Computed values

Within LAK on r2SCAN geometries, an O atom (neighbours Ga at 1.85 Å (which has 4 O), Ga at 1.89 Å (3 O), Ga at 2.02 Å (5 O); 3.1 Å from the defect) at an O vacancy (charge +1; the missing O was bonded to 3 Ga; nearest metals Ga at 1.9 Å, Ga at 2.0 Å, Ga at 2.2 Å, Ga at 3.1 Å and Ga at 3.3 Å) in Ga₂O₃ with an amorphous structure (remark: not checked against measurements; a learned potential made the glass; this form is never the stable one in HSE06) is found to have an A_iso(¹⁷O) of -59.2 MHz, a smallest-magnitude principal value of the ¹⁷O hyperfine tensor of -49.7 MHz, a principal ¹⁷O HFCC (middle in magnitude) of -50.0 MHz and a principal value of A(¹⁷O) with the largest magnitude of -77.8 MHz. An O atom (neighbours Zn at 1.91 Å (which has 4 O), Ga at 1.93 Å (4 O), Zn at 2.14 Å (5 O), In at 2.15 Å (6 O); 3.28 Å from the defect) at an O vacancy (charge +1; the missing O was bonded to 1 In, 1 Ga and 1 Zn; nearest metals Ga at 2.0 Å, Zn at 2.0 Å, In at 2.9 Å, Ga at 3.1 Å and Ga at 3.2 Å) in amorphous oxide with a metal composition of In:Ga:Zn = 1:2:1 was studied in r2SCAN meta-GGA (remark: not checked against measurements; a learned potential made the glass; this form is never the stable one in HSE06), where its A_iso(¹⁷O) equals -25.6 MHz, its smallest-magnitude principal value of the ¹⁷O hyperfine tensor equals -17.8 MHz, its principal ¹⁷O HFCC (middle in magnitude) equals -17.8 MHz and its principal value of A(¹⁷O) with the largest magnitude equals -41.1 MHz. Within r2SCAN meta-GGA, an O atom (neighbours In at 2.14 Å (which has 5 O), In at 2.23 Å (6 O), In at 2.27 Å (6 O), In at 2.34 Å (4 O); 4.75 Å from the defect) at an O vacancy holding one H (charge 0; as H on metal; the missing O was bonded to 3 In and 1 Zn; nearest metals Zn at 2.1 Å, In at 2.1 Å, In at 2.2 Å, In at 2.4 Å and In at 3.4 Å) in non-crystalline In-Zn oxide of metal composition In:Zn = 5:1 (remark: not checked against measurements; a learned potential made the glass; it may ionize in a larger cell; this form is never the stable one in HSE06) is found to have an A_iso(¹⁷O) of -55.4 MHz, a smallest-magnitude principal value of the ¹⁷O hyperfine tensor of -45.7 MHz, a principal ¹⁷O HFCC (middle in magnitude) of -46.0 MHz and a principal value of A(¹⁷O) with the largest magnitude of -74.5 MHz. An O atom (neighbours Ga at 1.88 Å (which has 5 O), Ga at 1.89 Å (5 O), Ga at 2.02 Å (5 O); H at 2.18 Å; 2.18 Å from the defect) at interstitial H (charge 0; as H on metal; nearest metals Zn at 2.0 Å, Ga at 2.1 Å, Ga at 2.6 Å, Ga at 2.9 Å and Ga at 3.2 Å) in amorphous In-Ga-Zn oxide (In:Ga:Zn = 1:4:1) was studied in r2SCAN meta-GGA (remark: a learned potential made the glass; this form is never the stable one in HSE06), where its A_iso(¹⁷O) equals -48.0 MHz, its smallest-magnitude principal value of the ¹⁷O hyperfine tensor equals -26.0 MHz, its principal ¹⁷O HFCC (middle in magnitude) equals -27.0 MHz and its principal value of A(¹⁷O) with the largest magnitude equals -93.0 MHz. Within HSE06 on r2SCAN geometries, an O atom (neighbours Ga at 1.81 Å (which has 4 O), Zn at 1.95 Å (4 O), In at 2.06 Å (4 O); 2.67 Å from the defect) at an O vacancy (charge +1; the missing O was bonded to 2 In and 1 Zn; nearest metals In at 1.9 Å, In at 1.9 Å, Zn at 2.9 Å, Zn at 3.4 Å and Ga at 3.6 Å) in InGaZnO₄ with an amorphous structure (remark: not checked against measurements; a learned potential made the glass; this form is never the stable one in HSE06) is found to have an A_iso(¹⁷O) of -41.2 MHz, a smallest-magnitude principal value of the ¹⁷O hyperfine tensor of -28.5 MHz, a principal ¹⁷O HFCC (middle in magnitude) of -28.6 MHz and a principal value of A(¹⁷O) with the largest magnitude of -66.4 MHz. Within LAK on r2SCAN geometries, an O atom (neighbours Ga at 1.88 Å (which has 5 O), In at 2.09 Å (4 O), In at 2.11 Å (6 O); 3.06 Å from the defect) at an O vacancy (charge +1; the missing O was bonded to 3 In and 1 Zn; nearest metals In at 2.2 Å, In at 2.3 Å, Zn at 2.6 Å, In at 2.6 Å and Ga at 3.3 Å) in amorphous oxide with a metal composition of In:Ga:Zn = 4:1:1 (remark: not checked against measurements; a learned potential made the glass; it may ionize in a larger cell; this form is never the stable one in HSE06) is found to have an A_iso(¹⁷O) of -52.3 MHz, a smallest-magnitude principal value of the ¹⁷O hyperfine tensor of -45.0 MHz, a principal ¹⁷O HFCC (middle in magnitude) of -45.8 MHz and a principal value of A(¹⁷O) with the largest magnitude of -66.1 MHz. An O atom (neighbours Ga at 1.90 Å (which has 3 O), Ga at 1.91 Å (4 O), Ga at 1.97 Å (4 O); 2.18 Å from the defect) at an O vacancy (charge +1; the missing O was bonded to 3 Ga; nearest metals Ga at 1.9 Å, Ga at 1.9 Å, Ga at 2.1 Å, Ga at 3.5 Å and Ga at 3.6 Å) in amorphous oxide with a metal composition of In:Ga:Zn = 1:3:2 was studied in LAK on r2SCAN geometries (remark: not checked against measurements; a learned potential made the glass; this form is never the stable one in HSE06), where its A_iso(¹⁷O) equals -89.0 MHz, its smallest-magnitude principal value of the ¹⁷O hyperfine tensor equals -80.0 MHz, its principal ¹⁷O HFCC (middle in magnitude) equals -80.0 MHz and its principal value of A(¹⁷O) with the largest magnitude equals -107 MHz. An O atom (neighbours Zn at 1.97 Å (which has 5 O), In at 2.06 Å (3 O), In at 2.28 Å (6 O); 3.36 Å from the defect) at an O vacancy (charge +1; the missing O was bonded to 2 In and 2 Zn; nearest metals In at 1.8 Å, In at 2.3 Å, Zn at 2.5 Å, Zn at 2.9 Å and Zn at 2.9 Å) in non-crystalline In-Zn oxide of metal composition In:Zn = 1:3 was studied in r2SCAN meta-GGA (remark: not checked against measurements; a learned potential made the glass; it may ionize in a larger cell; this form is never the stable one in HSE06), where its A_iso(¹⁷O) equals -43.8 MHz, its smallest-magnitude principal value of the ¹⁷O hyperfine tensor equals -29.8 MHz, its principal ¹⁷O HFCC (middle in magnitude) equals -30.1 MHz and its principal value of A(¹⁷O) with the largest magnitude equals -71.6 MHz.